Calculated properties

formula & symmetry & system & theory & remark & result \\
\hline
SrAg₂Si₂ & I4/mmm & - & r2SCAN meta-GGA & not checked against measurements & PDOS_Si-s(E_F)/ΣPDOS(E_F) 5 %; Si p-orbital share of the PDOS at E_F 65 %; PDOS_Si-d(E_F)/ΣPDOS(E_F) 1 % \\
the aqueous cleavage of the Si-O bond of Si(OH)F2-OH by acid hydrolysis with H3O⁺ & - & 3 further explicit waters, etchant at 1 mol/L, associative path & LC-ωPBE-D3(BJ)/SMD//B3LYP-D4 & this method missed its lab check; the change with temperature is unreliable; probably too high, as the hydronium must stay beside the bond & log10(k_Eyring/s⁻¹) per bond at 80 °C with 1 mol/L etchant 1.7; log10(k_Eyring/s⁻¹) per bond at 160 °C with 1 mol/L etchant 1.9 \\
amorphous TiO₂ with 4.1 OH per 100 Å² of surface & - & reaction O-H* + Ru(tmm)(CO)3 → O-Ru(CO)3(tmm·H)* (Ru(tmm)(CO)3 = tricarbonyl(trimethylenemethane)ruthenium) at a full inhibitor layer of 3-hexyne (bound by hexyne + H* → C6H11*; 2.7 per nm²), surface cell area 1.46 nm², p = 10 Pa & transition-state theory on HSE06-D3(BJ)//r2SCAN+rVV10 & not checked against measurements; one patch of a glass that a learned potential made; the product can fall back, so it assumes a further step that takes 1 s; with estimated vibrations & log10 of the site-normalized net reaction rate in s⁻¹ at 150 °C, with competing channels neglected -23.2; log10 of the site-normalized net reaction rate in s⁻¹ at 250 °C, with competing channels neglected -21.4; log10 of the site-normalized net reaction rate in s⁻¹ at 350 °C, with competing channels neglected -20.2 \\
gaseous Ta(OH)⁺ & - & quartet, cation of: hydroxotantalum & PBE0-D3(BJ)//ωB97X-D3(BJ) & the doublet is spin-contaminated, so the true gap may differ much; a ground state's spin is unsure & doublet–quartet electronic energy gap (E_D − E_Q) 0.36 eV \\